Calculated properties

DFT-r2SCAN gives BaNiN3 [#12] an elastic constant C46 of 1.4 GPa.

r2SCAN+rVV10 gives Ca4Pd3Bi8 [#115] a Ca 3d contribution to N(E_F) in states per eV per Ca atom of 0.36, a Pd 4d contribution to N(E_F) in states per eV per Pd atom of 0.30, a Bi 6s contribution to N(E_F) in states per eV per Bi atom of 0.021 and a Bi 6p contribution to N(E_F) in states per eV per Bi atom of 0.63.

DFT-r2SCAN predicts that AmTiO3Cl [#12] has a valence-band effective DOS at 300 K of 4.1e+20 cm^-3, a spacing between the uppermost valence band and the next one of like spin of 0.04 eV and an energy distance to the opposite-spin VBM of 2.20 eV.

DFT-r2SCAN gives SrAgGaF6 [#163] a heat of formation of -2.93 eV/atom.

DFT-r2SCAN gives V6FeNi [#200] an electronic DOS at the Fermi energy of 0.69 per eV per atom.

r2SCAN shifted to the HSE06 gap gives SrCaMgSi2O7 [#4] a refractive index n along [010] at λ = 589 nm of 1.64, a refractive index n_c at 589 nm of 1.64 and an index of refraction for 589 nm light polarized perpendicular to the bc-plane of 1.65.

DFT-r2SCAN predicts that CeGaSe2 [P21/m] has an electron density-of-states effective mass of 7.5 m_e, a N_C (300 K) of 5.1e+20 cm^-3, an energy separation to the next conduction band of the same spin of 0.00 eV, an effective hole mass of 36 m_e, a valence band DOS mass of 19 m_e and a valence-band effective DOS at 300 K of 2.1e+21 cm^-3.

DFT-r2SCAN predicts that MgNi4Sn6 [#121] has a bulk resistivity times mean free path along the axis where the product is largest of 23.9 ×10⁻¹⁶ Ω m².

DFT-HSE06 gives RbIn2NpBr6 [#146] a theoretical direct gap E_g^dir of 3.66 eV.

DFT-r2SCAN predicts that ErCrO4(OH) [#14] has a H 1s orbital occupancy per atom of 0.3 and a centroid of the occupied H 1s PDOS (E_VBM = 0) of -5.16 eV.

DFT-r2SCAN gives Ba2NiAsN [#123] an ω_p of 3.89 eV, an rms electron group velocity at E_F of 6.55 ×10⁵ m/s, a bulk resistivity × electron mean free path of 21.9 ×10⁻¹⁶ Ω m², a minimum plasma energy ħω_p of 0.75 eV, a max. plasma freq. of 6.66 eV and a ρ_0λ along the best axis of 7.49 ×10⁻¹⁶ Ω m².

DFT-r2SCAN gives Ca2Ag5Ga2 [#123] a Ca 3d contribution to N(E_F) in states per eV per Ca atom of 0.43, an Ag 4d contribution to N(E_F) in states per eV per Ag atom of 0.054, a Ga 4s contribution to N(E_F) in states per eV per Ga atom of 0.096 and a Ga 4p contribution to N(E_F) in states per eV per Ga atom of 0.67.

DFT-r2SCAN predicts that HfAl2Si [#63] has a closest Al–Si contact distance of 2.56 Å and a closest Hf–Si contact distance of 2.71 Å.

DFT-r2SCAN predicts that TiNb3Ge2C2 [#156] has a shear modulus G of 86.1 GPa, a Young's modulus of 225 GPa, a Poisson's ratio ν of 0.30, a volumetric mass density of 7.30 g cm⁻³, an inverse volume compressibility of 191 GPa and a universal anisotropy index (5G_V/G_R + K_V/K_R − 6) of 1.4.

DFT-r2SCAN gives Sr2CuO2F [#166] a CBM effective mass of 0.87 m_e.

DFT-r2SCAN predicts that Na2LiCdF6 [#14] has an E_above_hull of 50 meV per atom, an E_coh per atom of 3.53 eV/atom and a volumetric mass density of 3.82 g cm⁻³.

r2SCAN+rVV10 gives Rb2CoPt2Se4 [C2/m] a heat of formation of -0.72 eV/atom.

r2SCAN+SOC gives Cu2HgGeSe2S2 [C2] a spin-splitting energy ΔE (VB) of 12 meV, a valence-band spin-splitting coefficient α of 0.74 eV Å, a spin splitting Δ_CB of 1 meV and a spin-splitting strength α in the conduction band of 0.37 eV Å.

r2SCAN+rVV10 predicts that Fr2NpS4 [#139] has a closest Np–S contact distance of 2.44 Å and a closest Fr–S contact distance of 3.65 Å.

r2SCAN+rVV10 gives BiTiS3 [#62] an ω_p of 0.71 eV, an rms electron group velocity at E_F of 1.37 ×10⁵ m/s, a bulk resistivity × electron mean free path of 155 ×10⁻¹⁶ Ω m², a minimum plasma energy ħω_p of 0.47 eV, a max. plasma freq. of 1.02 eV and a ρ_0λ along the best axis of 87.4 ×10⁻¹⁶ Ω m².

DFT-r2SCAN predicts that Mg2Zn3Sn [#194] has a shear modulus G of 27.0 GPa, a Young's modulus of 69.7 GPa, a Poisson's ratio ν of 0.29, a volumetric mass density of 5.21 g cm⁻³, an inverse volume compressibility of 52.1 GPa and a universal anisotropy index (5G_V/G_R + K_V/K_R − 6) of 1.4.

DFT-r2SCAN gives Rb2KAlH6 [#225] an electron density-of-states effective mass of 0.40 m_e, a N_C (300 K) of 6.4e+18 cm^-3, an energy separation to the next conduction band of 2.19 eV, an effective hole mass of 8.7 m_e, a valence band DOS mass of 21 m_e and a valence-band effective DOS at 300 K of 2.4e+21 cm^-3.

r2SCAN+rVV10 gives BaSrCu2Sb2 [#164] an average volume per atom of 27.1 Å3/atom.

DFT-r2SCAN predicts that Y3Pt2 [#148] has a mean net atomic charge of Y from Bader analysis of 1.58 e and a mean net atomic charge of Pt from Bader analysis of -2.37 e.